Simulation summary

LiTlPb2Br6 (R3) | r2SCAN+rVV10 | enthalpy of formation: -1.11 eV atom⁻¹
scandium titanium carbide Sc$_2$Ti$_2$C$_3$ (No. 12) | DFT (r2SCAN) | number of electrons in occupied 3d states per Sc atom: 1.8 | number of electrons in occupied 3d states per Ti atom: 2.7 | barycentre of the filled part of the Ti 3d band referenced to the Fermi energy: -2.33 eV | number of electrons in occupied 2p states per C atom: 3.4 | barycentre of the filled part of the C 2p band referenced to the Fermi energy: -2.45 eV
potassium lithium beryllium fluoride K$_2$LiBe$_2$F$_7$ (No. 113) | DFT (r2SCAN) | CBM effective mass: 0.65 m_e
scandium titanium tin nitride Sc$_2$Ti$_2$Sn$_2$N (No. 139) | DFT (r2SCAN) | volume per atom: 18.5 Å³ per atom
strontium gold zinc germanide Sr$_2$Au$_6$ZnGe (No. 12) | DFT (r2SCAN) | number of electrons in occupied 5d states per Au atom: 9.8 | barycentre of the filled part of the Au 5d band referenced to the Fermi energy: -4.71 eV | number of electrons in occupied 3d states per Zn atom: 10 | barycentre of the filled part of the Zn 3d band referenced to the Fermi energy: -7.58 eV | number of electrons in occupied 4s states per Ge atom: 1.7 | barycentre of the filled part of the Ge 4s band referenced to the Fermi energy: -8.71 eV
Na3RhPu3S8 (R-3m) | DFT (r2SCAN) | Drude plasma frequency: 0.34 eV | Fermi velocity v$_F$ (rms): 0.43 ×10⁵ m/s | ρλ: 283 ×10⁻¹⁶ Ω m² | minimum plasma energy ħω_p: 0.04 eV | maximum plasma energy ħω_p: 0.41 eV | product of resistivity and electron mean free path along the most favourable axis: 193 ×10⁻¹⁶ Ω m²
cesium silver cobalt chloride Cs$_3$Ag$_2$CoCl$_9$ (No. 164) | hybrid DFT (HSE06) | calculated E$_{gap}$: 0.00 eV
intermetallic La$_4$MgAgZn$_2$ (No. 166) | DFT (r2SCAN) | volume-normalised absorption cross-section of a small spherical particle in water over 400–700 nm: 21 μm²/μm³ | volume-normalised absorption cross-section of a small spherical particle in water over 700–1350 nm: 5.4 μm²/μm³
B2 RuGa (Pm-3m) | DFT (r2SCAN) | mean Ru Bader volume: 16.2 Å3 | mean Ga Bader volume: 10.8 Å3
intermetallic TiTaAl$_6$ (No. 123) | DFT (r2SCAN) | interband part of Im ε(ω) at a photon energy of 3 eV: 27 | interband part of Im ε(ω) at a photon energy of 5 eV: 16
Zr4InPN2 (P-6m2) | DFT (r2SCAN) | elastic stiffness constant C$_{11}$: 279 GPa | elastic stiffness constant C$_{12}$: 92.5 GPa | elastic stiffness constant C$_{13}$: 101 GPa | elastic stiffness constant C$_{33}$: 286 GPa | elastic stiffness constant C$_{44}$: 112 GPa
Am$_6$Al$_2$SiS$_{14}$ (No. 143) | DFT (r2SCAN) | volume per atom: 22.1 Å³ per atom
barium aluminum nitride Ba$_3$Al$_3$N$_5$ (No. 2) | DFT (r2SCAN) | number of electrons in occupied 5p states per Ba atom: 5.9 | occupied Ba 5p band centre relative to the VBM: -12.24 eV | number of electrons in occupied 3p states per Al atom: 1.0 | occupied Al 3p band centre relative to the VBM: -2.96 eV | number of electrons in occupied 2p states per N atom: 4.6 | occupied N 2p band centre relative to the VBM: -1.97 eV
intermetallic SrCu$_4$Ga$_6$ (No. 187) | DFT (r2SCAN) | mean Sr Bader volume: 18.2 Å3 | mean Cu Bader volume: 14.9 Å3 | mean Ga Bader volume: 16.7 Å3
C$_{30}$H$_{30}$Er$_2$N$_2$O$_{16}$ (No. 2) | r2SCAN+rVV10 | electron density-of-states effective mass: 12 m_e | conduction band effective density of states N$_c$ at 300 K: 1e+21 cm^-3 | ΔE to next CB: 0.07 eV | effective mass of a hole (m*$_h$): 15 m_e | effective hole mass for density of states calculations: 11 m_e | effective density of states at the valence band edge at 300 K: 9.2e+20 cm^-3
AlCmO3 (R-3c) | DFT (r2SCAN) | number of electrons in occupied 3p states per Al atom: 0.6 | occupied Al 3p band centre relative to the VBM: -4.63 eV | per-atom curium 6d orbital population (occupied states): 1.2 | occupied Cm 6d band center relative to the VBM: -3.38 eV | per-atom curium 5f orbital population (occupied states): 7.1 | occupied Cm 5f band center relative to the VBM: -1.07 eV
gadolinium ruthenium silicide Gd$_3$Ru$_4$Si$_{12}$ (No. 64), ruthenium-99 Mössbauer spectra | DFT (r2SCAN) | site-averaged isomer shift δ$_{IS}$ (rel. to Ru metal): -0.29 mm/s
MnP$_4$O$_{12}$ (No. 60) | r2SCAN+U | effective density of states at the valence band edge at 300 K: 1.6e+21 cm^-3 | VB1–VB2 splitting in the spin channel of the VBM: 0.00 eV | magnitude of the VBM offset between spin channels: 0.04 eV
Sn2SeS3 (Pmn21) | r2SCAN+rVV10 | electron effective mass along a: 0.35 m_e | b-axis electron effective mass: 0.37 m_e | electron effective mass m$_e$* along the c direction: 0.60 m_e
C22H16CuN10O6 (P-1) | r2SCAN+rVV10 | volume per atom: 9.6 Å³ per atom
Sn$_2$Tl$_2$Si$_2$O$_7$ (No. 164) | DFT (r2SCAN) | number of electrons in occupied 6s states per Tl atom: 1.8 | occupied Tl 6s band centre relative to the VBM: -3.42 eV | number of electrons in occupied 6p states per Tl atom: 0.6 | occupied Tl 6p band centre relative to the VBM: -3.56 eV | number of electrons in occupied 5s states per Sn atom: 1.4 | occupied Sn 5s band centre relative to the VBM: -4.13 eV
intermetallic VMnNi$_2$ (No. 123) | DFT (r2SCAN) | interband part of Im ε(ω) at a photon energy of 3 eV: 23 | interband part of Im ε(ω) at a photon energy of 5 eV: 8.3
intermetallic VWIr$_6$ (No. 187) | DFT (r2SCAN) | Re ε$_r$ at 633 nm wavelength: 15 | imaginary permittivity ε″ at 633 nm: 41
intermetallic Hf$_3$V$_8$Sn (No. 156) | DFT (r2SCAN) | density of states at the Fermi level with spin-orbit coupling: 1.04 per eV per atom